Calculated properties

Within HSE06, a neutral strontium antisite on the lanthanum site (Sr(La)) (site 3 of 3) in tetragonal SrLa₃Au₄ (P4/mmm) (32-atom cell, from the pure elements) (remark: doubtful: it includes the strain energy of another functional's geometry) is found to have a defect formation energy of 0.27 eV.
Within PET-OMat-S (machine-learned potential), a neutral copper vacancy (V(Cu)) in monoclinic Pd₅Cu₂Sb (C2/m) (32-atom cell, from the pure elements) is found to have a defect formation energy of 1.17 eV.
Within PET-OMat-S (machine-learned potential), a neutral rhodium antisite on the silver site (Rh(Ag)) in monoclinic Ba₈RhPtAg₂ (P2/m) (24-atom cell, from the pure elements) is found to have a defect formation energy of 0.30 eV.
A neutral palladium vacancy (V(Pd)) (site 2 of 3) in tetragonal Y₂Pd₄Ga₃Ge (P4̄m2) (30-atom cell, from the pure elements) was studied in r2SCAN, where its defect formation energy equals 1.79 eV.
A neutral H interstitial in Ba2Pd3AgSb4 (P-4m2) (30-atom cell, from the pure elements) was studied in HSE06 (remark: doubtful: it includes the strain energy of another functional's geometry), where its defect formation energy equals 0.24 eV.
A neutral Au vacancy in LaPdAuAg (R3m) (32-atom cell, from the pure elements) was studied in PET-MAD-S 1.6 (machine-learned potential), where its defect formation energy equals 1.27 eV.
A neutral hafnium vacancy (V(Hf)) (site 1 of 2) in trigonal Hf₄TiS₁₀ (P3̄m1) (45-atom cell, from the pure elements) was studied in rVV10, where its defect formation energy equals 7.13 eV.
A neutral B interstitial in Cu2In (Fd-3m) (24-atom cell, In-rich) was studied in vdW-DF2 (remark: doubtful: it includes the strain energy of another functional's geometry), where its defect formation energy equals 3.70 eV.